{"compound": "AtIBr2", "space_group": "Cmc21", "method": "rVV10", "hole mass (harmonic mean over directions) [m_e]": 1.324}
{"compound": "C6H4Br2O2Se", "space_group": "Pc", "system": "at 2 GPa", "method": "r2SCAN+D3(BJ)", "remark": "doubtful: two programs disagree under rVV10", "hole mass (harmonic mean over directions) [m_e]": 3.746}
{"compound": "Ag2YGaGeO6", "space_group": "C2", "system": "at 1.5 GPa", "method": "PBEsol", "hole mass (harmonic mean over directions) [m_e]": 1.626}
{"compound": "monoclinic WHfO₅", "space_group": "C2/m", "system": "uniaxial strain ∥ [001]: +0.5%", "method": "AM05", "hole mass (harmonic mean over directions) [m_e]": 2.135, "energy relative to the unstrained cell [meV/atom]": 0.143, "uniaxial stress, positive in tension [GPa]": 0.720}
{"compound": "trigonal Zn₂BeSeTe₂", "space_group": "P3m1", "method": "PBEsol+U", "hole mass (harmonic mean over directions) [m_e]": 0.244}
{"compound": "tetragonal Ga₂TeSe₄", "space_group": "I4/m", "system": "[001] axis strained by +2%, remaining dimensions unchanged", "method": "LDA", "hole mass (harmonic mean over directions) [m_e]": 1.114}
{"compound": "monoclinic Bi₄S₃Te₃", "space_group": "Cm", "system": "+1.5% (0001) biaxial strain", "method": "LDA", "hole mass (harmonic mean over directions) [m_e]": 0.327}
{"compound": "orthorhombic CdInTlGeS₄", "space_group": "I222", "method": "PBEsol", "hole mass (harmonic mean over directions) [m_e]": 0.540}
{"compound": "O1-nickel(IV) oxide", "space_group": "P-3m1", "system": "+1.12% shear deformation between [11-20] and [1-100]", "method": "LDA", "remark": "doubtful", "hole mass (harmonic mean over directions) [m_e]": 2.998}
{"compound": "triclinic C₆H₇IO₃", "space_group": "P1", "method": "LDA", "remark": "doubtful", "hole mass (harmonic mean over directions) [m_e]": 6.329}
{"compound": "KTaSe2", "space_group": "P63/mmc", "method": "r²SCAN", "hole mass (harmonic mean over directions) [m_e]": 0.539, "shear modulus (Hill average) [GPa]": 43.63, "Young's modulus (Hill average) [GPa]": 107.5, "elastic constant C11 [GPa]": 127.1, "elastic constant C12 [GPa]": 41.65}
{"compound": "orthorhombic C₆H₃I₃", "space_group": "P2₁2₁2₁", "system": "under 3 GPa", "method": "rev-vdW-DF2", "hole mass (harmonic mean over directions) [m_e]": 1.154}